With SevenNet-l3i5 (machine-learned potential), we obtain for CoPt2Ni (P2/m) (+2.4% biaxial strain in the (001) plane) (remark: without LO-TO splitting) a highest-frequency Γ mode without LO–TO splitting of 248 cm^-1. With AM05, we obtain for Rb2ZnH4 (I4/mmm) (remark: without LO-TO splitting) a highest-frequency Γ mode without LO–TO splitting of 1052 cm^-1. With DFT (r2SCAN), we obtain for Cu₄PtTi (#216) (remark: without LO-TO splitting) a highest-frequency Γ mode without LO–TO splitting of 385 cm^-1. With DFT (PBEsol), we obtain for ordered Ge₀.₆₂₅Si₀.₃₇₅ (#6) ((001) plane strained biaxially by +3.6%, remaining dimensions unchanged) (remark: without LO-TO splitting) a highest-frequency Γ mode without LO–TO splitting of 372 cm^-1. With PET-OMat-S (machine-learned potential), we obtain for MoW₂Nb₃ (#10) (+1.5% axial strain in the [001] direction) (remark: without LO-TO splitting) a highest-frequency Γ mode without LO–TO splitting of 231 cm^-1. Calculations on CuAgV₄C₂ (#187) with DFT (PBEsol) (remark: without LO-TO splitting) yield a highest-frequency Γ mode without LO–TO splitting of 740 cm^-1. With EAM (force field), we obtain for Pd₅Mg (#65) (+2.4% (001) biaxial strain) (remark: without LO-TO splitting) a highest-frequency Γ mode without LO–TO splitting of 343 cm^-1. With N12, we obtain for hexagonal PdTe (-0.5% (0001) biaxial strain) (remark: without LO-TO splitting) a highest-frequency Γ mode without LO–TO splitting of 183 cm^-1. Calculations on HgAg₂GeS₄ (#121) (-3% (001) biaxial strain) with hybrid DFT (HSE06) (remark: without LO-TO splitting) yield a highest-frequency Γ mode without LO–TO splitting of 398 cm^-1. With MACE-MPA-0 (machine-learned potential), we obtain for Ce2O2Se (P-3m1) (on the lattice of Yb2O2Se) (remark: doubtful: it relaxed to a cell whose proportions differ from the given one's by over 8%; without LO-TO splitting) a highest-frequency Γ mode without LO–TO splitting of 361 cm^-1. With DFT (LDA), we obtain for RhVTa₂ (#123) (remark: without LO-TO splitting) a highest-frequency Γ mode without LO–TO splitting of 285 cm^-1. Calculations on MgBaOPo (#186) (+2% (0001) biaxial strain) with DFT (r2SCAN) (remark: without LO-TO splitting) yield a highest-frequency Γ mode without LO–TO splitting of 631 cm^-1. With PBEsol0, we obtain for ZrBaAs₂O₈ (#164) (remark: without LO-TO splitting) a highest-frequency Γ mode without LO–TO splitting of 1031 cm^-1. Calculations on Hf2ZrTa3Mn6 (Cmmm) with DFT (r2SCAN) (remark: without LO-TO splitting) yield a highest-frequency Γ mode without LO–TO splitting of 280 cm^-1. Calculations on Fe₃Rh₂ (#139) with DFT (PBEsol) (remark: without LO-TO splitting) yield a highest-frequency Γ mode without LO–TO splitting of 270 cm^-1. Calculations on ZrHfSi (#129) with N12 (remark: without LO-TO splitting) yield a highest-frequency Γ mode without LO–TO splitting of 353 cm^-1. With DFT (PBEsol), we obtain for IrMo₃ (#223) (P = 7.5 GPa) (remark: without LO-TO splitting) a highest-frequency Γ mode without LO–TO splitting of 304 cm^-1. Calculations on Rb2InH5 (I4mm) with hybrid DFT (HSE06) (remark: without LO-TO splitting) yield a highest-frequency Γ mode without LO–TO splitting of 1610 cm^-1. Calculations on Ga₂In₂S₃Se (#156) (P = 1.5 GPa) with rVV10 (remark: without LO-TO splitting) yield a highest-frequency Γ mode without LO–TO splitting of 318 cm^-1. With DFT (PBEsol), we obtain for Sn₃Al₂Ba (#191) (remark: doubtful: it relaxed to a cell whose proportions differ from the given one's by over 8%; without LO-TO splitting) a highest-frequency Γ mode without LO–TO splitting of 241 cm^-1. Calculations on Pb2TeBr2 (R-3m) with rVV10 (remark: without LO-TO splitting) yield a highest-frequency Γ mode without LO–TO splitting of 128 cm^-1. Calculations on gamma-AlTi (#123) with MACE-MPA-0 (machine-learned potential) (remark: without LO-TO splitting) yield a highest-frequency Γ mode without LO–TO splitting of 290 cm^-1. With DFT (PBEsol), we obtain for RbCaH2F (P4/mmm) (-0.8% uniaxial strain along [100]) (remark: without LO-TO splitting) a highest-frequency Γ mode without LO–TO splitting of 1173 cm^-1. With DFT (r2SCAN), we obtain for RuBa₂N₂ (#139) (remark: without LO-TO splitting) a highest-frequency Γ mode without LO–TO splitting of 840 cm^-1. Calculations on Pd2AgZn (Fm-3m) (at 4 GPa) with hybrid DFT (HSE06) (remark: without LO-TO splitting) yield a highest-frequency Γ mode without LO–TO splitting of 204 cm^-1. Calculations on PbSb2SnO6 (R3) with MACE-MPA-0+D3(BJ) (machine-learned potential) (remark: without LO-TO splitting) yield a highest-frequency Γ mode without LO–TO splitting of 623 cm^-1. Calculations on LaAgIn5 (P4/mmm) with DFT (PBEsol) (remark: without LO-TO splitting) yield a highest-frequency Γ mode without LO–TO splitting of 159 cm^-1. Calculations on ordered GaP₀.₅Sb₀.₅ (#160) (in the In₂PSb lattice) with PET-OMAD-S+D3(BJ) (machine-learned potential) (remark: without LO-TO splitting) yield a highest-frequency Γ mode without LO–TO splitting of 283 cm^-1. With SevenNet-0 (machine-learned potential), we obtain for LaKSe₂ (#194) (remark: without LO-TO splitting) a highest-frequency Γ mode without LO–TO splitting of 166 cm^-1. Calculations on CoRhMo₂ (#47) with PET-MAD-S 1.6 (machine-learned potential) (remark: without LO-TO splitting) yield a highest-frequency Γ mode without LO–TO splitting of 242 cm^-1. Calculations on MgAu2ZnGa (P3m1) with DFT (PBEsol) (remark: without LO-TO splitting) yield a highest-frequency Γ mode without LO–TO splitting of 279 cm^-1. With DFT (PBEsol), we obtain for V₃MnP₂ (#107) (remark: without LO-TO splitting) a highest-frequency Γ mode without LO–TO splitting of 449 cm^-1.